Computed values

Within r2SCAN, Fe3Mo6N2Pt (P2_1) is found to have a formation energy of -0.23 eV per atom.
Within r2SCAN, MgHf2Rh2 (P4/mbm) is found to have a formation energy of -0.69 eV per atom.
AgSY3 (Pnma) was studied in r2SCAN+rVV10, where its formation energy equals -1.03 eV per atom.
Within r2SCAN, CaMg14Y (P-6m2) is found to have a formation energy of 0.01 eV per atom.
Cu5Ga2S7 (C2) was studied in r2SCAN, where its formation energy equals -0.54 eV per atom.
Within r2SCAN, BaCu2EuF2Te2 (P4mm) is found to have a formation energy of -2.09 eV per atom.
Li5InO4 (P2/m) was studied in r2SCAN, where its formation energy equals -1.97 eV per atom.
Au2CeRb2Se4 (C2/m) was studied in r2SCAN+rVV10, where its formation energy equals -1.15 eV per atom.